When neutral antisite Sn on the Ge sublattice (site 3 of 5) in Sn4Ge5Si5 [#1] (calculated in a cell of 28 atoms) is calculated with GGA-PBE, the D(E) averaged from about 0.4 eV below to about 0.4 eV above EF is 0.043 states/eV per atom.
When the (110) surface of 3C-SiC [F-43m] (7.8 Å film, hydrogen-capped) is calculated with HSE06@PBE, the computed band-gap energy is 3.0 eV. Experiment gives bulk SiC (β (cubic, diamond-type), F-43m) a band gap of 2.2 eV.
We ran GGA-PBE on the (010) surface of ScCoSi [Pnma] (8.0 Å film) and found that its γ_surf is 2.1 J m⁻².
When CaTiO2Te(11-20) [#156] (d_slab = 5.5 Å) is calculated with GGA-PBE, the electron affinity (EA) is 3.5 eV.